Simulation summary

Q: What does HISS give for a Ru<sub>Hf</sub> center in baddeleyite-type HfO<sub>2</sub> (spin magnetic moments of 0 and 1 μB in charge states -2 and -3, respectively) (remark: a lower electronic state was found; one charge is never the lowest (negative U); such values missed their lab check)?
A: The Franck–Condon relaxation energy in charge state -2 after a vertical transition from charge state -3 is 2.76 eV.

Task: estimate the optB88-vdW//rev-vdW-DF2 result for H<sub>2</sub>* on Mo(321) (remark: the same calculation in rev-vdW-DF2 missed its lab check).
Answer: E<sub>ad</sub> (negative = bound) -0.41 eV

Q: What does PBEsol give for Fe [Im-3m] (in tension along [111], other stresses relaxed) (remark: past the first instability in PBEsol)?
A: The total magnetization per 1-atom cell under 25% tensile strain is 2.32 Bohr magnetons, the total magnetization per 1-atom cell under 27.5% tensile strain is 2.34 Bohr magnetons, the total magnetization per 1-atom cell under 30% tensile strain is 2.35 Bohr magnetons, the total magnetization per 1-atom cell under 32.5% tensile strain is 2.37 Bohr magnetons and the total magnetization per 1-atom cell under 35% tensile strain is 2.39 Bohr magnetons.

Task: estimate the ωB97M-V/SMD//B3LYP-D4 result for the second intermediate in the aqueous oxidation of the Ga-P bond of Ga(OH)2(H2O)-PH2 (a cluster model of GaP) by H2O2 with H3O⁺ (3 further explicit waters, etchant at 1 mol/L, its parts already together, multistep oxidation; at this point: with the bond whole and no new group other than water on the metal after the oxidant has split).
Answer: Ga-P Wiberg bond order (bond to the leaving group) 0.81, partial charge on the central Ga from IAO population analysis 1.15 e and partial charge on the leaving phosphorus from intrinsic atomic orbital analysis 0.98 e

Task: estimate the a collision-limit estimate on r²SCAN-D4//PBE0-D3(BJ) result for the gas-phase reaction AsMe2(SiMe3) → AsMe2 + SiMe3 (remark: not checked against measurements).
Answer: upper-limit estimate of log10(k<sub>∞</sub> / s⁻¹) at T = 200 °C -9.3, upper-limit estimate of log10(k<sub>∞</sub> / s⁻¹) at T = 300 °C -4.4 and upper-limit estimate of log10(k<sub>∞</sub> / s⁻¹) at T = 400 °C -0.9

Task: estimate the LDA result for a rhombohedrally stacked H-MoTe<sub>2</sub> bilayer (AbA/BcB from bottom to top) (at 4 GPa vertical pressure, sites listed from the bottom up, capitals for anions) (remark: not checked against measurements).
Answer: interlayer spacing d (between the facing atomic planes) 2.975 Å, potential step (top vacuum minus bottom vacuum) -114.4 mV, frequency of the shearing vibration between rigid layers 27.9 cm⁻¹, out-of-plane rigid-layer mode frequency 42.4 cm⁻¹, VB1–VB2 splitting at K 151 meV and average electrostatic potential at the top-layer atoms relative to the bottom-layer atoms -106.1 mV

Q: What does PW6B95-D3(BJ)//ωB97X-D3(BJ) give for the gas-phase abstraction Co(tmeda)Cl2 + H → Co(CH3N(CH2)CH2CH2N(CH3)CH3)Cl2 + H2 (tmeda: tetramethylethylenediamine) (remark: the same calculation in ωB97M-V missed its lab check on transition metals' reaction enthalpies; spin-contaminated)?
A: The ΔH<sub>r</sub>(T = 298 K) is -82.1 kJ mol⁻¹.

Task: estimate the RPBE at r²SCAN's lattice result for B<sub>Si</sub>–Na<sub>i</sub> in α-quartz SiO<sub>2</sub> [No. 154] (charge 0, C1 symmetry, local vibrational mode: the 2nd highest of 3, in a phonon gap) (remark: its lab check passed, but had no case like this).
Answer: harmonic vibrational frequency 936 cm⁻¹